DFT results

| Compound | Space group | Case | Theory | Remark | Result |
|---|---|---|---|---|---|
| HgPbTe2 | C2/m, #12 | - | DFT-r2SCAN | - | shortest center-to-vertex distance in the Te coordination polyhedron 2.987 Å; longest Te bond length in the first coordination shell 3.280 Å |
| ordered MoTe1.25S0.75 | Cm, #8 | - | r2SCAN+rVV10 | - | shortest center-to-vertex distance in the Te coordination polyhedron 2.697 Å; longest Te bond length in the first coordination shell 2.737 Å |
| Fe2PdPtTe8 | C2/m, #12 | ε_biax = +2% in the (001) plane | DFT-PBEsol | doubtful | shortest center-to-vertex distance in the Te coordination polyhedron 2.544 Å |
| Sn2Cd2Se3Te | C2/m | - | DFT-r2SCAN | - | shortest center-to-vertex distance in the Te coordination polyhedron 3.033 Å; longest Te bond length in the first coordination shell 3.101 Å |
| GaS3Sb3Te3 | Pm, #6 | - | r2SCAN+D3(BJ) | - | shortest center-to-vertex distance in the Te coordination polyhedron 2.675 Å; longest Te bond length in the first coordination shell 3.466 Å |
| ordered Sc2Te0.5Se2.5 | C2, #5 | - | DFT-HSE06 | - | shortest center-to-vertex distance in the Te coordination polyhedron 2.844 Å; longest Te bond length in the first coordination shell 2.889 Å |
| C5H8Te3 | C2/c | - | HSE06+D3 | - | shortest center-to-vertex distance in the Te coordination polyhedron 2.013 Å; longest Te bond length in the first coordination shell 2.174 Å |
| Ge2Se6Te | C2/m, #12 | - | r2SCAN+rVV10 | - | shortest center-to-vertex distance in the Te coordination polyhedron 2.772 Å; longest Te bond length in the first coordination shell 2.780 Å |
| ordered PtS1.25Te0.75 | Pm, #6 | - | r2SCAN+D3(BJ) | - | shortest center-to-vertex distance in the Te coordination polyhedron 2.626 Å; longest Te bond length in the first coordination shell 2.646 Å |
| Ge6Se5Te | C2/m | - | DFT-r2SCAN | - | shortest center-to-vertex distance in the Te coordination polyhedron 2.926 Å; longest Te bond length in the first coordination shell 2.959 Å |
| In3S4SbTe2 | Cm, #8 | - | DFT-HSE06 | - | shortest center-to-vertex distance in the Te coordination polyhedron 2.723 Å; longest Te bond length in the first coordination shell 3.023 Å |
| ordered Ag5Te2Se0.5S0.5 | C2, #5 | - | DFT-r2SCAN | - | shortest center-to-vertex distance in the Te coordination polyhedron 2.726 Å; longest Te bond length in the first coordination shell 3.097 Å |